First-principles data

Task: estimate the PBE result for the (110) surface plane of CoRu (space group P4/mmm, No. 123) (3.6 Å film) (remark: doubtful: it includes the strain energy of another functional's geometry).
Answer: surface energy 2.89 J/m2

Q: What does PBEsol give for PtSn4 (space group Ccce, No. 68) (remark: doubtful)?
A: The density of states within about 0.4 eV of the Fermi energy is 0.391 states/eV per atom.

Task: estimate the PBE result for an Ag-on-Hg substitution (Ag_{Hg}) in Hg2Te3Zn (space group C2, No. 5) (1 in 8).
Answer: energy of substitution 0.48 eV

Q: What does PBEsol give for the (001) surface of Ti2Pd3 (space group Cmcm) (9.1 Å film)?
A: The density of states within about 0.2 eV of the Fermi energy is 0.898 states/eV per atom.

Task: estimate the PBE+D3(BJ) result for a sheet of ScSbSTe2 (space group R3m) (3 layers).
Answer: cleavage energy 0.89 J/m2

Task: estimate the PBE+D3(BJ) result for a B-on-Si substitution (B_{Si}) in α-quartz O2Si (space group P3_221, No. 154) (1 in 9).
Answer: total spin moment m_s of the cell 0.998 Bohr magnetons and largest atomic spin magnetic moment 0.197 Bohr magnetons

Task: estimate the r2SCAN+rVV10 result for a neutral In-site vacancy (V_{In}) in BInP2 (space group R3m, No. 160) (28-atom cell).
Answer: density of states within about 0.4 eV of the Fermi energy 0.158 states/eV per atom

Q: What does rev-vdW-DF2 give for a freestanding sheet of BiGe2Sb3Te8 (space group Pm, No. 6) (1 layer) (remark: doubtful)?
A: The electron affinity (EA) is 4.98 eV.

Task: estimate the revPBE result for a Ga-on-Ge substitution (Ga_{Ge}) in ordered Ge0.5SiSn0.5C (space group I-4m2, No. 119) (1 in 5).
Answer: density of states within about 0.4 eV of the Fermi energy 0.200 states/eV per atom

Q: What does r2SCAN+rVV10 give for a La-on-Sr substitution (La_{Sr}) in Pd5Sr (space group P6/mmm, No. 191) (16.7% La)?
A: The density of states within about 0.4 eV of the Fermi energy is 0.791 states/eV per atom.

Task: estimate the r2SCAN result for As4B3Ga (space group P-43m, No. 215).
Answer: electron effective mass m* 0.26 mₑ

Q: What does LDA give for ordered Si0.5Ge0.125Sn0.375 (space group P2, No. 3)?
A: The density of states within about 0.4 eV of the Fermi energy is 0.085 states/eV per atom.

Task: estimate the LDA result for a freestanding sheet of skippenite (Bi2Se2Te) (space group R-3m, No. 166) (3 layers).
Answer: electron effective mass m* 0.08 mₑ

Q: What does rev-vdW-DF2 give for a freestanding sheet of PtS4Sn (space group C2/m, No. 12) (1 layer)?
A: The electron effective mass m* is 0.51 mₑ.

Q: What does LDA give for KO2Sc (space group R-3m, No. 166) (remark: doubtful: it includes the strain energy of another functional's geometry)?
A: The enthalpy of formation is -3.13 eV per atom.

Q: What does PBE give for the (100) surface of Si3GeSn2 (space group Imm2) (8.2 Å film, hydrogen-capped)?
A: The electron affinity (EA) is 3.43 eV.

Task: estimate the SCAN result for the (100) surface plane of AsGa3P2 (space group I-4m2, No. 119) (5.8 Å film) (remark: doubtful: it includes the strain energy of another functional's geometry).
Answer: surface energy 0.90 J/m2

Task: estimate the LDA result for a S-on-N substitution (S_{N}) (site 1 of 4) in N8Pb3Si3 (space group C2, No. 5) (12.5% S).
Answer: density of states within about 0.4 eV of the Fermi energy 0.216 states/eV per atom

Task: estimate the PBEsol result for Ge2NiPd (space group Pmn2_1, No. 31).
Answer: enthalpy of formation -0.41 eV per atom

Q: What does GFN1-xTB (tight binding) give for Ga substituting for Si in GeSiC (space group C2/m) (12.5% Ga)?
A: The density of states within about 0.4 eV of the Fermi energy is 0.126 states/eV per atom.

Experimentally, Te (P3121) has a band gap of 0.34 eV (crystalline Te).
Task: estimate the HSE03 result for trigonal Te.
Answer: calculated energy gap 0.49 eV

In experiments on InP (zincblende, F-43m), the work function is 4.65 eV.
Task: estimate the PBEsol result for the (001) surface of rock-salt InP (space group Fm-3m) (13.7 Å film).
Answer: work function Φ 4.64 eV

Task: estimate the PBEsol result for Hf2TiC3 (space group Immm).
Answer: density of states within about 0.4 eV of the Fermi energy 0.158 states/eV per atom, isotropically averaged Drude plasma energy 3.491 eV, ⟨ρλ⟩ (orientational average) 26.03 10⁻¹⁶ Ω m² and ΔE_mix vs. Fm-3m TiC and Fm-3m HfC 47.01 meV atom⁻¹

Task: estimate the PBE result for the (010) surface plane of MnP-type GePd (7.2 Å film).
Answer: work function Φ 4.48 eV

Task: estimate the WC result for a freestanding sheet of MgSnTe4Ti.
Answer: density of states within about 0.4 eV of the Fermi energy 0.521 states/eV per atom, spin polarization P close to the Fermi level 42.49 % and largest atomic spin magnetic moment 0.545 Bohr magnetons

Q: What does PBEsol give for the (10-10) surface plane of CN2Ti3 (space group P-3m1, No. 164) (10.4 Å film)?
A: The work function Φ is 3.86 eV.

Task: estimate the PBE result for a (001) thin film of Al12Ta (about 8 Å thick, with Ag for the outermost Al) (remark: doubtful).
Answer: density of states within about 0.2 eV of the Fermi energy 0.546 states/eV per atom

Task: estimate the vdW-DF-cx result for the (100) surface plane of SiTi (space group Cmmm, No. 65) (3.7 Å film).
Answer: work function Φ 3.43 eV

Q: What does PBEsol give for a Ti-on-Mo substitution (Ti_{Mo}) in MoTa2W2 (space group R3m, No. 160) (1 in 7)?
A: The lattice parameter a is 4.520 Å, the c-axis length is 13.79 Å, the mean dopant-site bond length (CN = 8) is 2.776 Å and the change in cell volume per atom is 0.109 %.

Q: What does r2SCAN+D3(BJ) give for V substituting for W (next to 3 S and 3 Se) in W2SSe3 (space group P3m1) (1 in 8)?
A: The energy of substitution is -0.38 eV.

Task: estimate the r2SCAN result for neutral antisite Hf on the Ti sublattice (Hf_{Ti}) (site 1 of 2) in ordered Hf0.25Zr0.25Ti0.5O2 (space group P2, No. 3) (36-atom cell, from the pure elements) (remark: doubtful: it includes the strain energy of another functional's geometry).
Answer: defect formation energy -1.40 eV

Q: What does MS2 give for scheelite-type YVO4 (space group I41/a) (remark: doubtful: it includes the strain energy of another functional's geometry)?
A: The enthalpy of formation is -3.04 eV per atom.